Computed values

compound & symmetry & system & functional & remark & result \\
\hline
rhombohedral aluminum carbide & - & -3% biaxial strain in the (0001) plane & DFT-r2SCAN & - & energy relative to the unstrained cell 31.95 meV/atom; mean in-plane stress, positive in tension -15.73 GPa \\
InGa$_2$As$_3$ & I$\bar{4}$m2 & -1.6% biaxial strain in the (001) plane & GFN1-xTB (tight binding) & - & energy relative to the unstrained cell 3.020 meV/atom; mean in-plane stress, positive in tension -1.265 GPa \\
Mg$_2$CdZnO$_4$ & P3m1 & -1% biaxial strain in the (11-20) plane & PET-OMat-S (machine-learned potential) & - & energy relative to the unstrained cell 1.364 meV/atom; mean in-plane stress, positive in tension -1.616 GPa \\
Zr$_2$TiSnS$_8$ & C2/m & +1.6% biaxial strain in the (100) plane & PET-MAD-S 1.6 (machine-learned potential) & - & energy relative to the unstrained cell 2.619 meV/atom; mean in-plane stress, positive in tension 1.126 GPa \\
CoNi$_4$Cu$_5$ & P$\bar{6}$m2 & -1.5% biaxial strain in the (0001) plane & PET-MAD-S 1.6 (machine-learned potential) & - & energy relative to the unstrained cell 6.592 meV/atom; mean in-plane stress, positive in tension -6.751 GPa \\
KNaNiF$_4$ & Fmm2 & +2% biaxial strain in the (110) plane, other dimensions held & PET-OMat-S+D3(BJ) (machine-learned potential) & - & energy relative to the unstrained cell 4.236 meV/atom; mean in-plane stress, positive in tension 2.243 GPa \\
LaBi2O4Cl & P4/mmm & +0.75% shear strain between [110] and [001] & PET-OMat-S (machine-learned potential) & - & energy relative to the unstrained cell 0.018 meV/atom; shear stress 0.032 GPa \\
LiH (lithium hydride) & Fm$\bar{3}$m & -1% uniaxial strain along [111] & DFT (LDA) & - & energy relative to the unstrained cell 0.373 meV/atom; uniaxial stress, positive in tension -1.076 GPa \\
DyLaNi$_2$C$_4$ & Amm2 & +2.4% biaxial strain in the (001) plane, other dimensions held & SevenNet-l3i5 (machine-learned potential) & - & energy relative to the unstrained cell 14.38 meV/atom; mean in-plane stress, positive in tension 6.954 GPa \\
GeSiO$_4$ & I4$_1$md & +0.5% uniaxial strain along [110] & MACE-MPA-0 (machine-learned potential) & - & energy relative to the unstrained cell 0.165 meV/atom; uniaxial stress, positive in tension 1.184 GPa \\
Hf2TiWSi8 & C222 & +1.12% shear strain between [001] and [100] & PET-OMAD-S (machine-learned potential) & - & energy relative to the unstrained cell 0.534 meV/atom; shear stress 1.081 GPa \\
Mo3InSe3 & P63/m & +1.5% uniaxial strain along [11-20] & DFT-PBE & - & energy relative to the unstrained cell 0.264 meV/atom; uniaxial stress, positive in tension 0.308 GPa \\
Pb3SiS8 & R-3m & +1.6% biaxial strain in the (0001) plane, other dimensions held & DFT-PBEsol & doubtful: it includes the strain energy of another functional's geometry & energy relative to the unstrained cell -3.434 meV/atom \\
Rb$_2$SnO$_2$ & P2$_1$2$_1$2$_1$ & -1.5% biaxial strain in the (001) plane, other dimensions held & PET-OMat-S+D3(BJ) (machine-learned potential) & - & energy relative to the unstrained cell 2.205 meV/atom; mean in-plane stress, positive in tension -1.000 GPa \\
BaPbTi$_2$O$_6$ & P4/mmm & -1% biaxial strain in the (110) plane & DFT-PBE & - & energy relative to the unstrained cell 2.891 meV/atom; mean in-plane stress, positive in tension -3.566 GPa \\
NiCuAl$_2$ & P4/mmm & +2.4% biaxial strain in the (001) plane & MACE-MPA-0 (machine-learned potential) & - & energy relative to the unstrained cell 3.917 meV/atom; mean in-plane stress, positive in tension 2.186 GPa \\